Calculations on MgCo2O4 (space group Pmmn) (-3.6% biaxial strain in the (100) plane, other dimensions held) with r²SCAN+rVV10 yield a theoretical electronic band gap of 1.42 eV.
Calculations on TaSiC2 (space group P3m1, No. 156) with WC (remark: doubtful: it includes the strain energy of another functional's geometry) yield an enthalpy of formation of -0.05 eV per atom.
With DFT-LDA, we obtain for Cd4S3Se (space group Cm, No. 8) a theoretical min. direct gap of 0.592 eV.
With GGA-PBE, we obtain for RuTiSr2O6 (space group I4/m, No. 87) (+2.4% biaxial strain in (001), no Poisson relaxation) a DOS within ~0.2 eV of E_F of 0.242 states/eV per atom, a spin polarization P close to the Fermi level of -90.05 %, a largest single-site spin moment (m_max) of 1.077 Bohr magnetons, an energy relative to the unstrained structure of 15.58 meV per atom and a mean in-plane stress σ_∥ (positive = tensile) of 8.301 GPa.
With MACE-MPA-0 (machine-learned potential), we obtain for Ga3AlN2P2 (space group Cmm2) (+1.2% biaxial strain in the (001) plane) a mean atomic volume of 15.9 A^3/atom.
Calculations on alpha-GeTe (space group R3m) (-0.5% biaxial strain in the (11-20) plane) with SevenNet-0 (machine-learned potential) yield a min. optical phonon freq. at Γ (imag. as negative) of 81.02 1/cm.
Calculations on PbBaO3 (space group Imma, No. 74) (+0.5% strain applied along the [100] axis) with GLLB-SC yield an electron effective mass of 0.41 m₀.
With r²SCAN, we obtain for CoCu (space group Cm) a theoretical electronic band gap of 0.00 eV.
With GGA-PBE, we obtain for CoCu3 (space group Fm-3m, No. 225) (remark: not the ground state) a magnetization M of 0.36 μB per atom.
Calculations on Zr2LaNaO6 (space group Pmma, No. 51) (Pmma chemical order, 67% hetero-pairs) with r²SCAN yield a mean atomic volume of 13.6 A^3/atom.
Calculations on Mn (space group Im-3m) with GGA-PBE (remark: not the ground state) yield a magnetization M of 0.87 μB per atom.
Calculations on Co6WNb (space group P-6m2, No. 187) with GGA-PBE yield a DOS within ~0.2 eV of E_F of 0.950 states/eV per atom.